Simulation summary

In the lab, AgBiTe2 (phase not stated) shows a density of 8.14 g/cm³ (X-ray density). With r²SCAN+rVV10, we obtain for silver bismuth ditelluride (R-3m) a crystal density of 8.18 g cm⁻³, an energy above the convex hull of competing phases of 13 meV per atom, a cohesive energy (E_coh) of 2.87 eV/atom and a DOS at E_F of 0.04 per eV per atom.
With r2SCAN, we obtain for B in an interstitial position in ordered In₀.₇₅Al₀.₂₅N (Cm) a relaxation volume of one B interstitial of 19.2 Å3 and a change in the cell's net magnetic moment due to a single boron interstitial of 0.00 μ_B.
With r2SCAN, we obtain for Sc5Ir4Si10 (P4/mbm) a ΔH_f of -0.9 eV/atom.
With r2SCAN, we obtain for Heusler FeCo₂Ge (Fm-3m) a mean atomic volume of 12 Å³/atom.